According to HSE06 on r2SCAN geometries, a Zn atom (bonded to 4 O; 2.16 Å from the defect) at an O vacancy (charge +2; the missing O was bonded to 2 In and 2 Zn; nearest metals In at 2.0 Å, Zn at 2.2 Å, Zn at 2.3 Å, Ga at 3.4 Å and Ga at 3.8 Å) in amorphous InGaZnO4 of low density (5.24 g/cm³) (remark: such values missed their lab check; a learned potential made the glass; includes a lasting rearrangement of the glass) has a ⁶⁷Zn NMR quadrupolar coupling parameter C_Q of 39.9 MHz. According to LAK on r2SCAN geometries, a Zn atom (bonded to 4 O; 2.77 Å from the defect) at an O vacancy holding two H (charge 0; as two H on metals; the missing O was bonded to 3 In and 1 Zn; nearest metals Zn at 1.9 Å, In at 2.1 Å, In at 2.2 Å, In at 2.7 Å and Zn at 3.2 Å) in a-In-Zn-O (cation ratio In:Zn = 1:1) (remark: such values missed their lab check; a learned potential made the glass) has a ⁶⁷Zn NMR quadrupolar coupling parameter C_Q of -18.2 MHz. At the LAK on r2SCAN geometries level, a Zn atom (bonded to 4 O; 3.28 Å from the defect) at an O vacancy (charge +2; the missing O was bonded to 2 In and 2 Zn; nearest metals In at 1.6 Å, Zn at 2.8 Å, In at 2.8 Å, Zn at 3.2 Å and Zn at 3.2 Å) in a-In-Zn-O (cation ratio In:Zn = 1:3) (remark: such values missed their lab check; a learned potential made the glass; includes a lasting rearrangement of the glass) shows a ⁶⁷Zn NMR quadrupolar coupling parameter C_Q of -24.6 MHz. At the r2SCAN level, a Zn atom (bonded to 4 O; 3.21 Å from the defect) at an O vacancy holding one H (charge -1; as H on metal; the missing O was bonded to 1 Ga and 2 Zn; nearest metals Ga at 1.8 Å, Zn at 2.0 Å, Zn at 2.6 Å, Zn at 3.2 Å and Zn at 3.7 Å) in amorphous indium gallium zinc oxide with an atomic ratio of In:Ga:Zn = 1:1:2 (remark: such values missed their lab check; a learned potential made the glass; it may ionize in a larger cell; metals trap two of the electrons, and in HSE06 such forms are almost never as stable as charge +1; includes a lasting rearrangement of the glass) shows a ⁶⁷Zn NMR quadrupolar coupling parameter C_Q of 16.0 MHz and a η (EFG) of 0.61. At the HSE06 on r2SCAN geometries level, a Zn atom (neighbours O at 1.87, 1.97 and 2.03 Å; H at 1.63 Å; nearest metal Zn at 2.60 Å; 1.63 Å from the defect) at an O vacancy holding one H (charge -1; as H on metal; the missing O was bonded to 2 In and 2 Zn; nearest metals Zn at 2.0 Å, Zn at 2.1 Å, In at 2.1 Å, In at 2.3 Å and In at 3.7 Å) in amorphous indium gallium zinc oxide with an atomic ratio of In:Ga:Zn = 5:1:6 (remark: such values missed their lab check; a learned potential made the glass; metals trap two of the electrons, and in HSE06 such forms are almost never as stable as charge +1; includes a lasting rearrangement of the glass) shows a ⁶⁷Zn NMR quadrupolar coupling parameter C_Q of -20.4 MHz and a η (EFG) of 0.66. At the LAK on r2SCAN geometries level, a Zn atom (bonded to 5 O at 1.99 to 2.25 Å) in amorphous In-Ga-Zn oxide (In:Ga:Zn = 1:3:6) (defect-free, quenched sample 2) (remark: such values missed their lab check; a learned potential made the glass) shows a ⁶⁷Zn NMR quadrupolar coupling parameter C_Q of 14.0 MHz. At the HSE06 on r2SCAN geometries level, a Zn atom (bonded to 4 O; 2.93 Å from the defect) at interstitial H (charge +1; as a hydroxyl; nearest metals Zn at 2.3 Å, Zn at 2.3 Å, Zn at 2.7 Å, Zn at 2.7 Å and Ga at 2.8 Å) in amorphous indium gallium zinc oxide with an atomic ratio of In:Ga:Zn = 2:1:3 (remark: such values missed their lab check; a learned potential made the glass) shows a ⁶⁷Zn NMR quadrupolar coupling parameter C_Q of -24.2 MHz. At the r2SCAN level, a Zn atom (bonded to 4 O; 3.98 Å from the defect) at an O vacancy holding two H (charge +2; as one H on metal and a hydroxyl; the missing O was bonded to 3 In and 1 Zn; nearest metals In at 2.0 Å, In at 2.5 Å, In at 2.6 Å, Zn at 2.6 Å and In at 3.6 Å) in amorphous indium gallium zinc oxide with an atomic ratio of In:Ga:Zn = 5:1:3 (remark: such values missed their lab check; a learned potential made the glass) shows a ⁶⁷Zn NMR quadrupolar coupling parameter C_Q of 18.5 MHz and a η (EFG) of 0.11. At the LAK on r2SCAN geometries level, a Zn atom (bonded to 4 O; 3.02 Å from the defect) at an O vacancy holding two H (charge 0; as two H on metals; the missing O was bonded to 1 Ga and 3 Zn; nearest metals Zn at 1.6 Å, Ga at 1.9 Å, Zn at 1.9 Å, Zn at 3.0 Å and Zn at 3.2 Å) in amorphous Ga-Zn oxide (Ga:Zn = 1:2) (remark: such values missed their lab check; a learned potential made the glass) shows a ⁶⁷Zn NMR quadrupolar coupling parameter C_Q of -26.8 MHz. According to HSE06 on r2SCAN geometries, a Zn atom (bonded to 4 O; 2.63 Å from the defect) at interstitial H (charge -1; as a hydroxyl; nearest metals Zn at 2.4 Å, Zn at 2.4 Å, Ga at 2.5 Å, Zn at 2.6 Å and Ga at 2.8 Å) in amorphous indium gallium zinc oxide with an atomic ratio of In:Ga:Zn = 4:2:3 (remark: such values missed their lab check; a learned potential made the glass; it may ionize in a larger cell; metals trap two of the electrons, and in HSE06 such forms are almost never as stable as charge +1) has a ⁶⁷Zn NMR quadrupolar coupling parameter C_Q of -26.9 MHz. According to r2SCAN, a Zn atom (bonded to 4 O; 3.82 Å from the defect) at interstitial H (charge -1; as a hydroxyl; nearest metals Ga at 2.4 Å, Ga at 2.5 Å, Zn at 2.6 Å, Zn at 2.7 Å and In at 2.8 Å) in amorphous In-Ga-Zn oxide (In:Ga:Zn = 1:3:2) (remark: such values missed their lab check; a learned potential made the glass; metals trap two of the electrons, and in HSE06 such forms are almost never as stable as charge +1) has a ⁶⁷Zn NMR quadrupolar coupling parameter C_Q of 26.8 MHz and a η (EFG) of 0.14. At the r2SCAN level, a Zn atom (bonded to 4 O; 2.64 Å from the defect) at interstitial H (charge +1; as a hydroxyl; nearest metals Ga at 2.2 Å, Zn at 2.4 Å, Zn at 2.5 Å, Zn at 2.6 Å and Ga at 2.7 Å) in amorphous Ga-Zn oxide (Ga:Zn = 1:1) (remark: such values missed their lab check; a learned potential made the glass) shows a ⁶⁷Zn NMR quadrupolar coupling parameter C_Q of -31.6 MHz and a η (EFG) of 0.35. At the r2SCAN level, a Zn atom (bonded to 5 O; 3.98 Å from the defect) at an O vacancy holding one H (charge +1; as H on metal; the missing O was bonded to 1 In and 4 Zn; nearest metals Zn at 1.8 Å, Zn at 2.2 Å, In at 2.2 Å, Zn at 2.6 Å and Zn at 2.7 Å) in amorphous In-Zn oxide (In:Zn = 1:5) (remark: such values missed their lab check; a learned potential made the glass) shows a ⁶⁷Zn NMR quadrupolar coupling parameter C_Q of 11.5 MHz and a η (EFG) of 0.65. At the HSE06 on r2SCAN geometries level, a Zn atom (bonded to 5 O; 2.88 Å from the defect) at an O vacancy holding one H (charge -1; as H on metal; the missing O was bonded to 2 Ga and 1 Zn; nearest metals Ga at 1.3 Å, Ga at 2.0 Å, Zn at 2.1 Å, Ga at 3.1 Å and Ga at 3.3 Å) in amorphous Ga-Zn oxide (Ga:Zn = 2:1) (remark: such values missed their lab check; a learned potential made the glass; metals trap two of the electrons, and in HSE06 such forms are almost never as stable as charge +1) shows a ⁶⁷Zn NMR quadrupolar coupling parameter C_Q of -15.5 MHz. At the LAK on r2SCAN geometries level, a Zn atom (bonded to 4 O; 3.82 Å from the defect) at an O vacancy (charge +2; the missing O was bonded to 1 In and 3 Zn; nearest metals Zn at 1.8 Å, Zn at 2.7 Å, In at 3.1 Å, Zn at 3.5 Å and Ga at 3.6 Å) in amorphous indium gallium zinc oxide with an atomic ratio of In:Ga:Zn = 2:1:2 (remark: such values missed their lab check; a learned potential made the glass; includes a lasting rearrangement of the glass) shows a ⁶⁷Zn NMR quadrupolar coupling parameter C_Q of 19.9 MHz. According to r2SCAN with semicore states, a Zn atom (bonded to 4 O at 1.91 to 2.26 Å) in amorphous indium gallium zinc oxide with an atomic ratio of In:Ga:Zn = 1:2:1 (undefected host, quenched structure no. 1) (remark: such values missed their lab check; a learned potential made the glass) has a ⁶⁷Zn NMR quadrupolar coupling parameter C_Q of 34.7 MHz.